Calculated properties

DFT (r2SCAN) gives CoIr (space group I41/amd) a stiffness matrix element C11 of 334 GPa, a stiffness matrix element C12 of 209 GPa, a stiffness matrix element C13 of 220 GPa, a stiffness matrix element C33 of 461 GPa, a stiffness matrix element C44 of 194 GPa and a stiffness matrix element C66 of 157 GPa.
DFT (r2SCAN) gives Mn2TiS4 (space group Cm) a stiffness matrix element C11 of 95.7 GPa, a stiffness matrix element C12 of 31.1 GPa, a stiffness matrix element C13 of 38.3 GPa, a stiffness matrix element C22 of 133 GPa, a stiffness matrix element C23 of 32.4 GPa and a stiffness matrix element C33 of 104 GPa.
r2SCAN+rVV10 gives GaSe2 (space group P-1, no. 2) a stiffness matrix element C24 of -3.5 GPa, a stiffness matrix element C25 of -4.9 GPa, a stiffness matrix element C26 of 0.2 GPa, a stiffness matrix element C34 of 11.0 GPa, a stiffness matrix element C35 of -19.9 GPa and a stiffness matrix element C36 of -1.7 GPa.
DFT (r2SCAN) gives Co2MnSe4 (space group Fd-3m, no. 227) a stiffness matrix element C11 of 128 GPa, a stiffness matrix element C12 of 65.4 GPa and a stiffness matrix element C44 of 46.0 GPa.
DFT (r2SCAN) gives Sc6Te3Se2S (space group C2/m) a stiffness matrix element C44 of 55.0 GPa, a stiffness matrix element C55 of 54.9 GPa, a stiffness matrix element C66 of 44.1 GPa, a stiffness matrix element C15 of -13.0 GPa, a stiffness matrix element C25 of 12.6 GPa and a stiffness matrix element C35 of 0.9 GPa.
DFT (r2SCAN) gives Y6InSe3S2 (space group C2/m, no. 12) a stiffness matrix element C46 of -13.2 GPa.
DFT (r2SCAN) predicts that rubidium tetrafluoroaluminate (RbAlF4) (space group P4/mmm, no. 123) has a stiffness matrix element C11 of 174 GPa, a stiffness matrix element C12 of 28.9 GPa, a stiffness matrix element C13 of 28.9 GPa, a stiffness matrix element C33 of 91.8 GPa, a stiffness matrix element C44 of 21.4 GPa and a stiffness matrix element C66 of 39.3 GPa.
DFT (r2SCAN) predicts that Zn3TeS2 (space group Cc, no. 9) has a stiffness matrix element C44 of 28.1 GPa, a stiffness matrix element C55 of 27.2 GPa, a stiffness matrix element C66 of 35.8 GPa, a stiffness matrix element C15 of 11.2 GPa, a stiffness matrix element C25 of -11.1 GPa and a stiffness matrix element C35 of -0.5 GPa.
DFT (r2SCAN) gives Cu3RuO6 (space group R-3, no. 148) a stiffness matrix element C11 of 268 GPa, a stiffness matrix element C12 of 132 GPa, a stiffness matrix element C13 of 127 GPa, a stiffness matrix element C33 of 247 GPa, a stiffness matrix element C44 of 77.7 GPa and a stiffness matrix element C14 of -2.6 GPa.
r2SCAN+rVV10 gives AgPd2F11 (space group Ibam) (remark: elastically unstable) a stiffness matrix element C44 of -3.6 GPa, a stiffness matrix element C55 of 5.7 GPa and a stiffness matrix element C66 of 16.2 GPa.
DFT (r2SCAN) predicts that AgZnGa2 (space group C2/c, no. 15) has a stiffness matrix element C44 of 21.0 GPa, a stiffness matrix element C55 of 38.8 GPa, a stiffness matrix element C66 of 12.1 GPa, a stiffness matrix element C15 of 16.0 GPa, a stiffness matrix element C25 of -3.6 GPa and a stiffness matrix element C35 of 22.9 GPa.
DFT (r2SCAN) gives MnCuAu2 (space group Pmmn, no. 59) a stiffness matrix element C11 of 210 GPa, a stiffness matrix element C12 of 106 GPa, a stiffness matrix element C13 of 93.3 GPa, a stiffness matrix element C22 of 156 GPa, a stiffness matrix element C23 of 131 GPa and a stiffness matrix element C33 of 192 GPa.
DFT (r2SCAN) predicts that Zr2AlSn (space group P21/m, no. 11) has a stiffness matrix element C44 of 110 GPa, a stiffness matrix element C55 of 44.8 GPa, a stiffness matrix element C66 of 48.1 GPa, a stiffness matrix element C15 of -21.2 GPa, a stiffness matrix element C25 of 12.8 GPa and a stiffness matrix element C35 of -12.6 GPa.
DFT (r2SCAN) predicts that ScZrW4 (space group F-43m) has a stiffness matrix element C11 of 296 GPa, a stiffness matrix element C12 of 163 GPa and a stiffness matrix element C44 of 92.9 GPa.
DFT (r2SCAN) gives Y2AlSi (space group Amm2, no. 38) a stiffness matrix element C11 of 165 GPa, a stiffness matrix element C12 of 52.4 GPa, a stiffness matrix element C13 of 29.0 GPa, a stiffness matrix element C22 of 123 GPa, a stiffness matrix element C23 of 46.2 GPa and a stiffness matrix element C33 of 168 GPa.
DFT (r2SCAN) gives ZnIn2TiO6 (space group R3, no. 146) a stiffness matrix element C15 of 4.6 GPa.